Calculated properties

crystal & case & theory & remark & result \\
\hline
the reaction CH2CHCH* → CHCHCH* + H* on Si-terminated hexagonal MoSi2(10-11) & - & harmonic transition-state theory on optB88-vdW//rev-vdW-DF2 & the same calculation in rev-vdW-DF2 missed its lab check on barriers & log10 of the forward rate constant in s⁻¹ (200 °C) 7.3; log10 of the forward rate constant in s⁻¹ (300 °C) 8.2; log10 of the forward rate constant in s⁻¹ (400 °C) 8.9; log10 of the backward rate constant in s⁻¹ (300 °C, per site at unit coverages) 3.5 \\
cuprostibite (Cu2Sb) & geometry optimized at the r²SCAN level & LAK & - & mean Fermi velocity 10.2 ×10⁵ m/s \\
pristine Co(0001) & reaction [C6H5N]H* + Hf(NMe2)4 → [C6H5N]Hf(NMe2)3* + HNMe2 (Hf(NMe2)4 = tetrakis(dimethylamido)hafnium) at a full inhibitor layer of aniline (bound by aniline → C6H6N* + ½ H2; 2.0 per nm²), slab cell with a surface area of 1.47 nm² & r²SCAN+rVV10 & not checked against measurements; an unconfirmed saddle & transition-state energy (relative to the separated reactants) 0.00 eV; activation barrier (from the adsorbed state) 0.88 eV \\
Cr on Mo's site beside O on S's site in free-standing monolayer 2H-MoS2 & - & r²SCAN+rVV10 & such values missed their lab check & transition level above valence band (+1/0) -0.20 eV; transition level below conduction band (+1/0) 1.97 eV; transition level relative to the vacuum level (+1/0) -6.36 eV; transition level above valence band (0/-1) 1.53 eV; transition level below conduction band (0/-1) 0.24 eV; transition level relative to the vacuum level (0/-1) -4.63 eV \\
the reaction MoBr4* → MoBr3* + Br* on Mo(110) precovered with 5.3 Br per nm² & 1.12 nm² cell & optB88-vdW//rev-vdW-DF2 & this method puts whole depositions too far uphill; it may split as it lands; the layer rearranges into a higher form than its reference, and a lower one may exist & reaction energy (each species adsorbed separately) -0.66 eV \\
amorphous indium gallium zinc oxide with an atomic ratio of In:Ga:Zn = 1:1:2 & O atom (bonded to 2 Ga and 1 Zn at 1.86 to 1.92 Å), quenched, defect-free, sample ID 4 & r²SCAN with semicore states & such values missed their lab check; a learned potential made the glass & quadrupole coupling C_Q of ¹⁷O 3.57 MHz \\
bare Rh(111) surface & O atom (bonded to C, and to Rh of the surface; one of 3 alike) of intact adsorbed dicobalt hexacarbonyl tert-butylacetylene, surface concentration Γ = 1.01 nm⁻² & r²SCAN ΔSCF on r²SCAN+rVV10 geometries & not checked against measurements; at best metastable, as a reacted form is lower & core-level O 1s binding-energy shift (relative to O bonded to C in gaseous CCTBA, after adding the adsorbate-free surface's work function) -3.57 eV; initial-state part of the O 1s shift (relative to O bonded to C in gaseous CCTBA, after adding the adsorbate-free surface's work function) -0.52 eV; final-state (screening) part of the O 1s shift (relative to O bonded to C in gaseous CCTBA, after adding the adsorbate-free surface's work function) -3.05 eV \\
H-precovered Ge0.875Sn0.125(001)-(2×1), reaction site excepted, under −1.9% epitaxial strain to match Ge & reaction SiHCl3(g) → SiHCl2* + Cl* (dissociative adsorption) at the two atoms of one dimer (bare Ge and bare Ge), lateral cell area of 2.56 nm² & transition-state theory on HSE06-D3(BJ)//r²SCAN+rVV10 & r2SCAN+rVV10 missed its lab check on barriers; a barrierless path may exist; one random arrangement of the alloy & log10 of the rate of crossing the barrier in s⁻¹ (from the gas at 1 Torr, per free site, 300 °C) 1.2; log10 of the rate of crossing the barrier in s⁻¹ (from the gas at 1 Torr, per free site, 400 °C) 1.2; log10 of the rate of crossing the barrier in s⁻¹ (from the gas at 1 Torr, per free site, 500 °C) 1.2; log10 of the rate constant of crossing the barrier in s⁻¹ (from the adsorbed state, 300 °C) 7.9; log10 of the rate constant of crossing the barrier in s⁻¹ (from the adsorbed state, 400 °C) 8.5; log10 of the rate constant of crossing the barrier in s⁻¹ (from the adsorbed state, 500 °C) 8.9 \\